Simulation summary

Rb2CaCl4 (I4/mmm)
functional: TDDFT on the F centre (PBE0, in an embedded cluster)
mean F-band absorption energy E_abs from time-dependent DFT: 2.23 eV
photon energy hν of the lowest F-centre band component (TDDFT): 2.13 eV
TD-DFT splitting of the F-centre absorption band: 0.30 eV

rock-salt magnesium monosulfide
functional: TDDFT on the F centre (PBE0, in an embedded cluster)
mean F-band absorption energy E_abs from time-dependent DFT: 3.24 eV
photon energy hν of the lowest F-centre band component (TDDFT): 3.245 eV
TD-DFT splitting of the F-centre absorption band: 0.00 eV

Rb6OBr4 (R-3c)
functional: TDDFT on the F centre (PBE0, in an embedded cluster)
mean F-band absorption energy E_abs from time-dependent DFT: 2.01 eV
photon energy hν of the lowest F-centre band component (TDDFT): 1.812 eV
TD-DFT splitting of the F-centre absorption band: 0.45 eV